When a polar o-phase (Pca21) HfO2 (100) film with 2 layers of metal ions and vacuum on both sides (polar axis c, in-plane lattice relaxed, with areas as cut, bare) is calculated with HSE06 on r2SCAN+rVV10 geometries (remark: not checked against measurements; the film left that phase as it relaxed, and what it became depends on the search), the excess energy per surface area (mean of both faces, relative to the crystal) is 0.701 J/m², the energy relative to the bulk monoclinic (P21/c) phase is 625.4 meV per cation and the magnitude of the difference between its faces' vacuum levels is 0.00 eV.
We ran r2SCAN on r2SCAN+rVV10 geometries on a polar o-phase (Pca21) Hf0.5Zr0.5O2 (111) film with 5 layers of metal ions and vacuum on both sides (polar axis c, Hf and Zr in alternate planes, 1×2 cell, with 3 × (OH⁻ added on the positive face and H⁺ added on the negative face) per 91 Å² cell) (remark: not checked against measurements; includes the effect of the field from its faces' net charge) and found that its excess energy per surface area (mean of both faces, relative to the crystal and free H2O at 0 K) is 0.924 J/m², its energy relative to the bulk monoclinic (P21/c) phase and free H2O at 0 K is 316.3 meV per cation and its energy change from the bare film (per pair of charges put on the faces, taking up H2O, negative if favorable) is -1.851 eV.
When a polar o-phase (Pca21) ZrO2 (001) film with 6 layers of metal ions and vacuum on both sides (polar axis c, with 1 × (O replaced by 2 Cl) on each face per 27 Å² cell, faces named by its polarization as cut) is calculated with LDA on r2SCAN+rVV10 geometries (remark: not checked against measurements; the film left that phase as it relaxed, and what it became depends on the search), the excess energy per surface area (mean of both faces, relative to the crystal and free HCl and H2O at 0 K) is 0.871 J/m², the energy relative to the bulk monoclinic (P21/c) phase and free HCl and H2O at 0 K is 281.8 meV per cation and the vacuum level at the polarization's positive face minus that at its negative face is -0.01 eV.